Calculated properties

We ran r²SCAN on hexagonal TmCuSi (P6$_{3}$/mmc) and found that its highest phonon frequency is 375 cm-1, its mean phonon frequency is 178 cm-1, its Debye temperature of the mean phonon frequency is 342 K, its widest phonon gap is 88 cm-1, its zero point energy is 33.1 meV/atom and its isochoric specific heat at 298 K is 0.266 J/(g K).
When orthorhombic Tl$_{2}$SrO$_{4}$ (Pnma) is calculated with r²SCAN, the highest phonon frequency is 541 cm-1, the mean phonon frequency is 244 cm-1, the Debye temperature of the mean phonon frequency is 468 K, the widest phonon gap is 21 cm-1, the zero point energy is 45.4 meV/atom and the isochoric specific heat at 298 K is 0.271 J/(g K).
When tetragonal SrRhGe$_{3}$ (I4mm) is calculated with r²SCAN, the highest phonon frequency is 245 cm-1, the mean phonon frequency is 142 cm-1, the Debye temperature of the mean phonon frequency is 273 K, the widest phonon gap is 0 cm-1, the zero point energy is 26.5 meV/atom and the isochoric specific heat at 298 K is 0.292 J/(g K).
When monoclinic HfPN$_{3}$ (C2/c) is calculated with r²SCAN, the highest phonon frequency is 1199 cm-1, the highest longitudinal phonon frequency at gamma is 1162 cm-1, the mean phonon frequency is 511 cm-1, the Debye temperature of the mean phonon frequency is 980 K, the widest phonon gap is 106 cm-1 and the zero point energy is 95.0 meV/atom.
We ran r²SCAN on orthorhombic K$_{3}$Cu$_{2}$O$_{4}$ (Cmcm) and found that its highest phonon frequency is 649 cm-1, its highest longitudinal phonon frequency at gamma is 649 cm-1, its mean phonon frequency is 273 cm-1, its Debye temperature of the mean phonon frequency is 523 K, its widest phonon gap is 19 cm-1 and its zero point energy is 50.7 meV/atom.
We ran r²SCAN on monoclinic Y$_{5}$Ir$_{2}$O$_{12}$ (C2/m) (remark: may be too low, without LO-TO splitting) and found that its highest phonon frequency is 717 cm-1.
When tetragonal AgZn$_{2}$InTe$_{4}$ (I$\bar{4}$2m) is calculated with r2SCAN+rVV10, the highest phonon frequency is 193 cm-1, the highest longitudinal phonon frequency at gamma is 193 cm-1, the mean phonon frequency is 115 cm-1, the Debye temperature of the mean phonon frequency is 221 K, the widest phonon gap is 10 cm-1 and the zero point energy is 21.4 meV/atom.
When AlF3 (Cmcm) is calculated with r²SCAN, the highest phonon frequency is 797 cm-1, the highest longitudinal phonon frequency at gamma is 797 cm-1, the mean phonon frequency is 388 cm-1, the Debye temperature of the mean phonon frequency is 745 K, the widest phonon gap is 0 cm-1 and the zero point energy is 72.2 meV/atom.
We ran r²SCAN on Hf3Ni2Si3 (Cmcm) and found that its highest phonon frequency is 416 cm-1, its mean phonon frequency is 223 cm-1, its Debye temperature of the mean phonon frequency is 428 K, its widest phonon gap is 76 cm-1, its zero point energy is 41.5 meV/atom and its isochoric specific heat at 298 K is 0.241 J/(g K).
We ran r²SCAN on rhombohedral YIn(BO$_{3}$)$_{2}$ (R$\bar{3}$) and found that its highest phonon frequency is 1379 cm-1, its highest longitudinal phonon frequency at gamma is 1379 cm-1, its mean phonon frequency is 513 cm-1, its Debye temperature of the mean phonon frequency is 984 K, its widest phonon gap is 283 cm-1 and its zero point energy is 95.4 meV/atom.
We ran r2SCAN+U on CoPO4 (Pnma) and found that its highest phonon frequency is 1173 cm-1, its mean phonon frequency is 484 cm-1, its Debye temperature of the mean phonon frequency is 929 K, its widest phonon gap is 282 cm-1, its zero point energy is 90.0 meV/atom and its isochoric specific heat at 298 K is 0.639 J/(g K).
When BaAl(BO3)F2 (P-62c) is calculated with r²SCAN, the highest phonon frequency is 1383 cm-1, the highest longitudinal phonon frequency at gamma is 1383 cm-1, the mean phonon frequency is 453 cm-1, the Debye temperature of the mean phonon frequency is 869 K, the widest phonon gap is 270 cm-1 and the zero point energy is 84.2 meV/atom.